First-principles data

## monoclinic ordered Ga0.875Al0.125P [Pm, #6], neutral hydrogen interstitial (H_i), 32-atom cell
DFT-LDA results
calculated widest band gap in the vicinity of the Fermi level: 0.854 eV
calculated HOMO-LUMO energy gap ΔEHL: 0.000 eV

## cubic NbIrNi4 [F-43m, #216], neutral iridium on the niobium site (IrNb), 24-atom cell
HSE results
N(E) within ~0.4 eV of EF: 0.392 states/eV per atom
electron spin polarization in an energy window around EF: -10.57 %
net spin magnetization integrated over the cell: 12.47 Bohr magnetons
max. atomic spin moment ms: 0.787 Bohr magnetons